DFT results

- Ca2BiMnO6 (space group Cmc21), at 300 K: r2SCAN+U cubic-to-harmonic force ratio in percent at classical thermal displacements 16, four-phonon scattering as a percentage of all scattering of heat-carrying phonons 11, Wigner coherence term as a percentage of total κL 18
- BaSr2Y6O12 (space group P-6): DFT-r2SCAN (remark: signs depend on the cell's orientation) piezoelectric constant e11 -0.12 C/m², piezoelectric constant e22 0.19 C/m²
- orthorhombic La4O4Se3 (space group Amm2, orthorhombic), conduction electrons: HSE06 + spin-orbit coupling maximum power factor per unit relaxation time (PF/τ) at 300 K 15 ×10¹⁰ W/(m K² s), maximum power factor per unit relaxation time (PF/τ) at 600 K 44 ×10¹⁰ W/(m K² s), maximum power factor per unit relaxation time (PF/τ) at 900 K 71 ×10¹⁰ W/(m K² s)
- hexagonal intermetallic Sc10RuAg3 (space group P63/mmc, hexagonal), XPS Ag 3d signal, reference: silver, in space group 225: DFT-r2SCAN BE relative to EF 368.70 eV, XPS chemical shift 0.40 eV, initial-state core-level shift 0.77 eV, final-state contribution to the core-level shift -0.37 eV
- BiInS3 (space group Ama2): r2SCAN and r2SCAN+rVV10 (remark: signs depend on the cell's orientation) linear electro-optic coefficient r33 8.49 pm/V, linear electro-optic coefficient r51 -5.85 pm/V, linear electro-optic coefficient r13 -4.11 pm/V, linear electro-optic coefficient r23 -1.95 pm/V, linear electro-optic coefficient r42 0.37 pm/V
- trigonal ZrSrTeO6 (space group P-31c, trigonal): DFT-r2SCAN r.m.s. amplitude of thermal vibration of O along the c-axis at T = 298 K 0.099 Å, r.m.s. amplitude of thermal vibration of O transverse to the c-axis at T = 298 K 0.092 Å
- trigonal zinc sulfide ZnS (space group P3m1, trigonal): DFT-r2SCAN (remark: signs depend on the cell's orientation) piezoelectric coefficient d15 -3.0 pC/N, piezoelectric coefficient d22 0.0 pC/N, piezoelectric coefficient d31 -0.9 pC/N, piezoelectric coefficient d33 1.6 pC/N
- hexagonal cobalt aluminum germanide CoAl6Ge2 (space group P-62m, hexagonal): DFT-r2SCAN SC transition temperature (mu star = 0.10) 0.18 K, SC transition temperature (mu star = 0.16) 0.00 K
- orthorhombic intermetallic TiNbCu4 (space group Immm, orthorhombic): DFT-r2SCAN Drude plasma frequency 4.5 eV, ⟨v_F²⟩^(1/2) 0.50 ×10⁶ m/s, ħω_ln 20 meV, root-mean-square phonon energy ħω_2 weighted by electron–phonon coupling 22 meV, Eliashberg function moment 2∫ω α²F(ω) dω 160 meV², energy below which phonons contribute 50% of the EPC constant λ 20 meV
- hexagonal SnSrSi3O9 (space group P-6c2, hexagonal): DFT-r2SCAN maximum longitudinal piezoelectric stress coefficient 0.11 C/m², maximum longitudinal piezoelectric coefficient d33* 1.0 pC/N, largest shear piezoelectric modulus d 2.0 pC/N, abs(dh) 0.0 pC/N, longitudinal piezoelectric g constant maximised over direction 15.5 mV m/N, highest electromechanical coupling constant K² (thickness mode) 0.1 %
- trigonal GeAsTe3 (space group P-31m, trigonal), conduction electrons: r2SCAN + spin-orbit coupling (remark: The undoped crystal's own electrons and holes change the coefficient by 10 μV/K or more up to 10¹⁸ per cm³ at 600 K and up to 10¹⁹ at 900 K, and the second set's often at heavier doping and lower temperature too. Those values hang on the gap, and on giving electrons and holes the same relaxation time. r2SCAN usually makes a gap too narrow. HSE06 gives these bands a gap of 0.53 eV) maximum power factor per unit relaxation time (PF/τ) at 300 K 9.8 ×10¹⁰ W/(m K² s), maximum power factor per unit relaxation time (PF/τ) at 600 K 28 ×10¹⁰ W/(m K² s), maximum power factor per unit relaxation time (PF/τ) at 900 K 46 ×10¹⁰ W/(m K² s)
- NdY3S6 (space group P21/m), at 300 K: DFT-r2SCAN 50% quantile of the κL-weighted phonon frequency distribution 49 cm-1, 90% quantile of the κL-weighted phonon frequency distribution 123 cm-1
- rhombohedral Rb3ScO6H6 (space group R-3c, rhombohedral), conduction electrons: r2SCAN + spin-orbit coupling thermoelectric power at 300 K and a carrier density of 1e+18 cm⁻³ -411 μV/K, thermoelectric power at 300 K and a carrier density of 1e+19 cm⁻³ -220 μV/K, thermoelectric power at 300 K and a carrier density of 1e+20 cm⁻³ -72 μV/K
- orthorhombic terbium gallium oxide Tb3GaO6 (space group Cmc21, orthorhombic): DFT-r2SCAN (remark: 4f levels left out) upper-bound estimate of the polarization reversal barrier Eb 226 meV per atom, polar double-well depth (upper bound) 226 meV per atom, intrinsic coercive field Ec (upper bound) 191 MV/cm, excess energy of the non-polar reference phase over the polar crystal 226 meV per atom
- InSbSe (space group Cm): r2SCAN and r2SCAN+rVV10 (remark: signs depend on the cell's orientation) electronic EO coefficient r33^el -2.14 pm/V, electronic EO coefficient r11^el 0.06 pm/V, electronic EO coefficient r13^el -1.39 pm/V, electronic EO coefficient r31^el -1.00 pm/V, electronic EO coefficient r51^el -1.50 pm/V, electronic EO coefficient r53^el -0.92 pm/V
- CrSi (space group P213): DFT-r2SCAN mean linear expansion coefficient α at 1000 K 10.5 10⁻⁶/K, mean linear expansion coefficient α at 1300 K 10.3 10⁻⁶/K